| crystal | space group | case | method | remark | surface energy [J/m²] |
|---|---|---|---|---|---|
| TiSnS4 (110) surface | Imma | 10.0 Å thick layer | PBEsol | - | 0.3 |
| Pt4Ag | I4/m | (110) surface, 13.3 Å film | PBEsol | - | 2.4 |
| Sc2FeC2 (001) surface | C2/m | 10.8 Å thick layer | r2SCAN | - | 2.2 |
| MnP-type PtGe (110) surface | Pnma | 6.2 Å thick layer | r2SCAN+SOC | doubtful: it includes the strain energy of another functional's geometry | 1.3 |
| Nb4Ru5Zn | P4/mmm | (101) surface, 12.3 Å film | LDA | doubtful: it includes the strain energy of another functional's geometry | 3.1 |
| SrAu2Ga (10-10) surface | P63/mmc | 11.7 Å thick layer | PBEsol | - | 1.1 |
| Y3Cu2Al | P4/mmm | (110) surface, 4.9 Å film | PBEsol | - | 1.2 |
| HfTi2Sb (001) surface | Cmcm | 7.8 Å thick layer | HSE06 | doubtful: it includes the strain energy of another functional's geometry | 2.0 |
| W2B (101) surface | I4/mcm | 7.2 Å thick layer | PBEsol | - | 3.7 |
| Sc4Te4Se (110) surface | C2/m | 7.5 Å thick layer | HISS | doubtful: it includes the strain energy of another functional's geometry | 1.0 |
| Cs4HgP2 (11-20) surface | R-3m | 15.3 Å thick layer | r2SCAN | - | 0.2 |
| Fe2PdNi6 (001) surface | C2/m | 14.3 Å thick layer | MACE-MPA-0 (machine-learned potential) | - | 2.6 |
| antifluorite Li2O (311) surface | - | 18.0 Å thick layer | HISS | doubtful: it includes the strain energy of another functional's geometry | 1.6 |
| V2Ru | P-3m1 | (0001) surface, 13.3 Å film | HSE12s | doubtful: it includes the strain energy of another functional's geometry | 3.0 |
| KMnSb (100) surface | P4/nmm | 11.4 Å thick layer | SCAN+rVV10 | not the ground state; doubtful: it includes the strain energy of another functional's geometry | 0.6 |
| Ca2BiSb (11-20) surface | R3m | 4.9 Å thick layer | LDA | doubtful: it includes the strain energy of another functional's geometry | 0.7 |
| Pt8In | I4/mmm | (001) surface, 5.9 Å film | PBEsol | - | 2.1 |
| Hf3Se4 (110) surface | C2/m | 13.7 Å thick layer | r2SCAN+SOC | doubtful: it includes the strain energy of another functional's geometry | 0.8 |
| Ni6GaAl5 | Cmmm | (010) surface, 6.1 Å film | LDA | doubtful: it includes the strain energy of another functional's geometry | 2.0 |
| PdNi5 (11-20) surface | P-6m2 | 3.8 Å thick layer | HSE06 | doubtful: it includes the strain energy of another functional's geometry | 1.5 |
| MgCdTe2 (010) surface | Cm | 4.6 Å thick layer | PET-OMAD-S+D3(BJ) (machine-learned potential) | - | 0.5 |
| NaMoO3F (010) surface | P21/m | 3.7 Å thick layer | r2SCAN | - | 0.4 |
| HfSn2GeO8 | Cmmm | (100) surface, 9.9 Å film | LAK | doubtful: it includes the strain energy of another functional's geometry | 1.3 |
| Cu3InSe4 (100) surface | I-42m | 14.0 Å thick layer | SevenNet-0 (machine-learned potential) | - | 0.5 |
| TlMnAsI6 (11-20) surface | P312 | 3.7 Å thick layer | PET-OMat-S (machine-learned potential) | - | 0.1 |
| VAgAl2 (110) surface | P4/mmm | 9.7 Å thick layer | WC | doubtful: it includes the strain energy of another functional's geometry | 1.6 |
| Ca4MgTe5 (11-20) surface | R-3m | 6.6 Å thick layer | LDA | doubtful: it includes the strain energy of another functional's geometry | 0.8 |
| ScMnGe (100) surface | P4/nmm | 9.5 Å thick layer | HSE03 | doubtful: it includes the strain energy of another functional's geometry | 1.7 |
| Ru2NiAl2 (110) surface | I4mm | 6.2 Å thick layer | r2SCAN | - | 2.1 |
| VCoPtPd (100) surface | I-4m2 | 3.7 Å thick layer | PBEsol+SOC | - | 2.5 |
| Hf5MnRh4 (110) surface | P4/mmm | 9.0 Å thick layer | HSE06 | doubtful: it includes the strain energy of another functional's geometry | 1.3 |
| FeCo6Ni2 (010) surface | Immm | 11.0 Å thick layer | SevenNet-l3i5 (machine-learned potential) | - | 2.2 |